TASK gives a single Si vacancy in the near-interface region of SiO2 on (110)-oriented Si (1.0 Å into the Si from interface 1, at a site bonded to 1 O + 3 Si) (remark: one site in one model; includes a wider rearrangement of the stack; the same calculation in HSE06 missed its lab check) an effective Hubbard correlation energy U of the defect at charge 0 of 0.75 eV and an effective Hubbard correlation energy U of the defect at charge -1 of 0.70 eV.
r²SCAN gives N occupying the oxygen site in amorphous 5:1:6 In-Ga-Zn oxide (at an O site with original bond lengths of 1.94, 1.97 and 2.03 Å (Zn–O) and 2.10 Å (In–O)) (remark: a learned potential made the glass; not checked against measurements, and a related check on crystals missed; a single hole may be bound too weakly; one site in one model; in a larger cell the conduction band may take its electrons) a defect correlation energy U_eff of 0.36 eV.
HISS gives a Ga DB backed by three N atoms near the interface of SiO2 with the polar faces of Al0.25Ga0.75N (depth 0.6 Å in Al0.25Ga0.75N from interface 1 between metal-polar (0001) Al0.25Ga0.75N and SiO2) (remark: one site in one model; the same calculation in HSE06 failed its lab check on Si and SiC) an effective Hubbard correlation energy U of the defect at charge 0 of 0.67 eV.
TASK predicts that interstitial O atom in the vicinity of the a-Al2O3/a-InGa3Zn2O8 interface (6.4 Å into the amorphous InGa3Zn2O8 from interface 2, bonded to 1 O at charge +2, bonded to 1 Ga + 2 In + 1 Zn at charge -2) (remark: one site in one model; the defect moves or rebonds away from this site; the same calculation in HSE06 missed its lab check) has an effective Hubbard correlation energy U of the defect at charge +1 of -0.02 eV, an effective Hubbard correlation energy U of the defect at charge 0 of 0.54 eV and an effective Hubbard correlation energy U of the defect at charge -1 of -0.56 eV.